First-principles data

compound	system	theory	remark	reaction energy of the ligand's uptake [eV]
fluorine-terminated m-ZrO2(-111) with a F surface density of 18.0 nm⁻²	reaction ZrCl3* + F* + HCl(g) → ZrCl4* + HF(g) at a top Zr atom (originally bonded to 6 F; already out on the surface, 6.4 Å from its lattice site), in a rebuilt form of the surface, 1.33 nm² cell	HSE06-D3(BJ)//r2SCAN+rVV10	not checked against measurements; a state may be metastable; the surface has many rebuilt forms, and lower ones may exist; the surface is metastable, as it has a lower form	0.36
fluorinated bixbyite Y2O3(111) with 3.1 F/nm²	reaction Y* + F* + SiH4(g) → YH* + SiH3F(g) at a top Y atom (originally bonded to 3 O and 3 F), 1.94 nm² cell	rev-vdW-DF2//r2SCAN+rVV10	not checked against measurements	1.28
clean In2O3(111) surface of the bixbyite phase	reaction InCl3(THF)* + THF(g) → InCl3(THF)2* at a top In atom (originally bonded to 5 O), 1.78 nm² cell	r2SCAN+rVV10	not checked against measurements; a state may be metastable	-0.97
LaCl3(10-10) facet	reaction La* + Cl* + Hacnac(g) → La(acnac)* + HCl(g) (acnac = 4-iminopent-2-en-2-olate) at a top La atom (originally bonded to 8 Cl), 1.96 nm² cell	r2SCAN+rVV10	not checked against measurements	0.02
SnF4(001) facet	reaction SnBr* + F* + SiBr4(g) → SnBr2* + SiFBr3(g) at a top Sn atom (originally bonded to 6 F), 1.65 nm² cell	ωB97M-V//r2SCAN+rVV10	not checked against measurements; a state may be metastable	0.12
six-coordinate site of α-AlF3(01-12)	reaction Al(C2H5)* + F* + C2H6(g) → Al(C2H5)2* + HF(g) at a top Al atom (originally bonded to 6 F), 1.92 nm² cell	r2SCAN+rVV10	not checked against measurements; a state may be metastable	3.48
HfF4(100) with one added HfF4 unit	reaction Hf(NMe2)* + F* + Ga(NMe2)3(g) → Hf(NMe2)2* + GaF(NMe2)2(g) at the added Hf atom (originally bonded to 6 F), 1.52 nm² cell	HSE06-D3(BJ)//r2SCAN+rVV10	not checked against measurements	0.37
fivefold site of GaF3(01-12)	reaction Ga* + THF(g) → Ga(THF)* at a top Ga atom (originally bonded to 5 F), 2.01 nm² cell	ωB97M-V//r2SCAN+rVV10	not checked against measurements	-1.95
fluorinated α-Al2O3(0001), with 15.3 F per nm²	reaction Al(CF3COO)2* + F* + CF3COOH(g) → Al(CF3COO)3* + HF(g) at a top Al atom (originally bonded to 3 O and 3 F), 1.37 nm² cell	RPBE//r2SCAN+rVV10	not checked against measurements; a state may be metastable	0.04